Simulation summary

| compound | symmetry | case | theory | remark | net magnetic moment [μB/atom] | expt. |
|---|---|---|---|---|---|---|
| Mg4NiO5(100) surface | C2/m, no. 12 | 17.1 Å film | r²SCAN+rVV10 | - | 0.20 | - |
| Ni3Cu | Imm2 | - | mTASK | - | 0.49 | - |
| WCrFeAl(110) surface | F-43m, no. 216 | 8.3 Å film | DFT-r2SCAN | doubtful | 0.71 | - |
| MoGe2O6(001) surface | C2/c, no. 15 | 7.9 Å film | DFT-HSE06 | - | 0.07 | - |
| Ho2CP2O2 | C2/m, no. 12 | - | DFT-PBEsol | - | 1.11 | - |
| MnCo2Ge | Cmmm | - | N12 | - | 1.25 | MnCo2Ge (Fm-3m): saturation moment per atom = 1.28 μB |
| ZrNb4Mn5 | P4/mmm | (110) surface, 6.5 Å film | DFT-PBEsol | - | 0.53 | - |
| Mn3FeAu8Zn4 | Pm-3m, no. 221 | - | DFT-PBEsol | - | 0.91 | - |
| double perovskite In2MnNiO6(010) surface | - | 10.6 Å film | r²SCAN+rVV10 | - | 0.50 | - |
| Nb2CrMn3Ru6 | C2/m, no. 12 | - | DFT (LDA) | - | 1.01 | - |
| LuCoH3(100) surface | Cmcm, no. 63 | 5.3 Å film | HSEsol | - | 0.33 | - |
| FePdNi3(100) surface | P-1, no. 2 | 8.2 Å film | DFT-PBEsol | - | 1.04 | - |
| Tl2CrF6 | P-3m1 | (11-20) surface, 8.7 Å film | DFT-r2SCAN | - | 0.22 | - |
| Fe4Ni5 | I4/mmm, no. 139 | - | DFT-PBEsol | - | 1.52 | - |
| Fe4P2O11 | P-1, no. 2 | - | TM | not the ground state | 1.06 | - |
| NaTbS2 | R-3m | (11-20) surface, 4.0 Å film | DFT-r2SCAN | - | 1.50 | - |